DFT results

- nine-layer rhombohedral barium ruthenate, (10-14) slab, top layer 2 O, then Ba, from the bulk band edges: DFT (r2SCAN) ionization potential (IP) 4.18 eV
- La3CuGeSe7 (space group P63): r2SCAN+rVV10 with HSE06 band edges p-type Fermi-level pinning energy relative to the valence band maximum -0.12 eV, n-type doping limit below the CBM 0.43 eV
- baddeleyite-type hafnium oxide, vacancy–barium complex (V(O)–Ba(Hf)): hybrid DFT (HSE06) (remark: the host may rearrange around Ba_Hf–v_O(+2); a lower state of Ba_Hf–v_O(+2) may be missing) defect magnetic moment μ in the q = +2 state 0 Bohr magnetons
- double perovskite Ba2CaTeO6, (1 1 1) slab, top layer a half layer of Ca, then Ba: DFT (r2SCAN) calculated surface band gap 2.70 eV
- La2NiRhGe4 (space group Amm2), (1 0 0) slab, top layer LaNiGe2, then LaRhGe2: DFT (r2SCAN) work function Φ 3.85 eV
- PbFCl-type NdSF, nitrogen-on-sulfur substitution (N(S)): r2SCAN with HSE06 band edges (remark: further charges may be stable; 4f levels left out) transition level ε(0/+2) measured from the VBM 0.92 eV, transition level ε(0/+2) measured down from the CBM 1.24 eV, transition level ε(-1/0) measured from the VBM 1.21 eV, transition level ε(-1/0) measured down from the CBM 0.95 eV
- SrCaF4 (space group R-3m), calcium self-interstitial (Ca(i)): r2SCAN with HSE06 band edges (remark: further charges may be stable) transition level ε(+1/+2) measured from the VBM 8.05 eV, transition level ε(+1/+2) measured down from the CBM 0.98 eV, transition level ε(0/+1) measured from the VBM 8.46 eV, transition level ε(0/+1) measured down from the CBM 0.58 eV
- PbBi4Te7 (space group P-3m1), (0001) slab, top layer Te, then Bi, Te and Bi, from the bulk band edges: hybrid DFT (HSE06) ionization potential (IP) 5.30 eV
- wurtz-kesterite Ag2CdSnS4, (0 1 0) slab, top layer AgCdS2, then SnS: r2SCAN+rVV10 average surface stress (fxx + fyy)/2 (positive in tension) 0.3 N/m
- ilmenite TiSnO3, antimony-on-tin substitution (Sb(Sn)): r2SCAN+rVV10 with HSE06 band edges (remark: further charges may be stable) transition level ε(0/+1) measured from the VBM 1.36 eV, transition level ε(0/+1) measured down from the CBM 0.53 eV
- GaP3O9 (space group P21/c), (100) surface, ending in 2 O over Ga: DFT (r2SCAN) position of filled surface states above the valence band edge 1.00 eV, unoccupied surface-state depth (Ec − Ess) 1.53 eV, average surface stress (fxx + fyy)/2 (positive in tension) 1.5 N/m
- BaIn2Se4 (space group Fddd), indium on the barium site (In(Ba)), site 8a at 0.12 0.12 0.12: r2SCAN+rVV10 with HSE06 band edges unpaired-electron count n_unp at a net charge of +1 0.00, unpaired-electron count n_unp at a net charge of 0 1, unpaired-electron count n_unp at a net charge of -1 0.00
- Ba3Fe2O6 (space group I4/mmm), (001) surface, ending in O over Ba, from the bulk band edges: hybrid DFT (HSE06) ionization potential (IP) 4.35 eV
- InSiS3 (space group P-31m), (2-1-15) surface, ending in 3 S (out of In2S6) over Si, In2S3 (out of In2S6) and Si, from the bulk band edges: r2SCAN+rVV10 ionization potential (IP) 6.33 eV
- In7GaP8 (space group F-43m), (1 0 0) slab, top layer a half layer of In, then 4 P, from the bulk band edges: r2SCAN+rVV10 EA 3.86 eV
- Zn4SeS3 (space group R3m), selenium vacancy (V(Se)), in the growth that favours it most: r2SCAN with HSE06 band edges (remark: further charges may be stable) defect formation energy E^f for a mid-gap Fermi level 1.50 eV
- TlReO2F4 (space group P-42_1m): hybrid DFT (HSE06) calculated monolayer energy gap 3.84 eV
- yttrium fluoride (YF3) (space group P-3c1), (10-10) slab, top layer F, then YF, F and F, from the bulk band edges: DFT (r2SCAN) ionization potential (IP) 8.37 eV
- CsScMo2O8 (space group P-3m1), Mg on Sc's site: hybrid DFT (HSE06) (remark: further charges may be stable) transition level ε(0/+1) measured from the VBM 0.37 eV, transition level ε(0/+1) measured down from the CBM 4.84 eV, transition level ε(-1/0) measured from the VBM 0.76 eV, transition level ε(-1/0) measured down from the CBM 4.44 eV
- α-quartz silica (space group P3_221), vacancy–vacancy complex (V(O)–V(O)): hybrid DFT (HSE06) (remark: v_O–v_O(+4) may not be converged) E_bind (isolated defects minus complex) for Fermi energy at the valence band edge 0.59 eV
- SrGa2O4 (space group P21), Sr on Ga's site, site 2a at 0.27 0.34 0.2: r2SCAN with HSE06 band edges (remark: further charges may be stable) unpaired-electron count n_unp at a net charge of 0 1, unpaired-electron count n_unp at a net charge of -1 0.00
- MoTe2 (space group P63mc), (0001) surface, ending in Te over Mo, Te and Te: r2SCAN+rVV10 γ_avg 0.17 J/m^2, work of cleavage 21.1 meV/Å², half the trace of the mean surface stress tensor (tensile positive) 0.1 N/m
- PdAu2F8 (space group P2_1/c): DFT (r2SCAN) shortest Au–F distance 1.91 Å, shortest Pd–F distance 2.15 Å
- Cu2HgSiTe2S2 (space group C2), interstitial hydrogen atom (H(i)), in the growth that favours it most: r2SCAN with HSE06 band edges ΔEf(q = +1) with the Fermi energy at the VBM 1.07 eV, ΔEf(q = -1) with the Fermi energy at the VBM 2.78 eV